Formula; Symmetry; Functional; Color coordinate L*; Redness (a*); b* value; C*
Nb3GaC2; P6_3/mmc, No. 194; r²SCAN; 82; -1; 7; 7